Simulation summary

[LDA] cubic titanium trialuminide, (111) face, 11.4 Å film: vacuum work function = 4.59 eV
[GGA-PBEsol] Pd8AuIn2 in C2/m, (110) surface, 7.7 Å film: vacuum work function = 4.72 eV
[GGA-PBEsol] La2ScGe2 in P4/mbm, tetragonal, (100) face, 7.5 Å film: vacuum work function = 2.63 eV
[GGA-PBEsol] VIr2 in I41/amd, tetragonal, (101) face, 11.2 Å film: vacuum work function = 4.73 eV
[r2SCAN+SOC] SrPtZn in P4/nmm, tetragonal, (100) face, 8.7 Å film: vacuum work function = 3.13 eV
[LDA] Au3O4 in P21/c, monoclinic, (010) face, 13.6 Å film: vacuum work function = 6.83 eV
[r²SCAN] RhAu4, (101) slab, about 10 Å thick ({531} on the underlying cubic axes): vacuum work function = 5.31 eV
[HSEsol] NbPd3Zn2 in P4/mmm, (110) surface, 4.0 Å film: vacuum work function = 4.45 eV
[r2SCAN+SOC] SrPt2CuSi2 in P-3m1, trigonal, (10-10) face, 3.6 Å film: vacuum work function = 4.36 eV
[GGA-PBEsol] ZrNi5B2 in Immm, orthorhombic, (100) face, 8.4 Å film: vacuum work function = 4.53 eV
[r²SCAN] Ta8Pt in I4/mmm, (100) surface, 19.2 Å film: vacuum work function = 3.96 eV
[HSE] Sc3Zr in P63/mmc, (0001) surface, 7.6 Å film: vacuum work function = 3.86 eV